Simulation summary

Crystal; Space group; Case; Method; Result
AgSn2InTe4; P2/m; -; r2SCAN; "unit-cell parameter a 7.506 angstrom; unit-cell edge length b 4.393 angstrom; length of lattice vector c 7.585 angstrom"
AgTi2; I4/mmm, #139; point defect Na_{Ag}, 11.1% Na; r2SCAN; "unit-cell parameter a 2.914 angstrom; length of lattice vector c 12.20 angstrom; ⟨d⟩ from the doped site to its 12 NNs 2.965 angstrom; per-atom volume change ΔV/V_0 1.163 %"
ZnKP; P63/mmc, #194; point defect Ge_{P}, 1 in 8; r2SCAN; "unit-cell parameter a 4.071 angstrom; length of lattice vector c 10.28 angstrom; ⟨d⟩ from the doped site to its 3 NNs 2.404 angstrom; per-atom volume change ΔV/V_0 1.842 %"
NbCoGe2; P4/nmm, #129; -; r2SCAN; "unit-cell parameter a 3.685 angstrom; length of lattice vector c 8.654 angstrom; density 8.397 g/cm3; mean nearest-neighbour distance 2.500 angstrom; shortest interatomic distance d_min 2.330 angstrom"
GaHg2CuSe4; I-42m, #121; point defect Cd_{Hg}, 1 in 8; r2SCAN; "unit-cell parameter a 5.831 angstrom; length of lattice vector c 11.97 angstrom; ⟨d⟩ from the doped site to its 4 NNs 2.647 angstrom; per-atom volume change ΔV/V_0 -0.117 %"
NbSi7C8; P-4m2; -; r2SCAN; "unit-cell parameter a 6.250 angstrom; length of lattice vector c 4.443 angstrom"
Al3B2P3As2; R3m, #160; -; r2SCAN; "unit-cell parameter a 3.671 angstrom; length of lattice vector c 45.80 angstrom"
TaCoNiSi3; R3m; Au substituting for Co, 1 in 4; r2SCAN; "unit-cell parameter a 3.848 angstrom; length of lattice vector c 19.67 angstrom; ⟨d⟩ from the doped site to its 8 NNs 2.664 angstrom; per-atom volume change ΔV/V_0 0.953 %"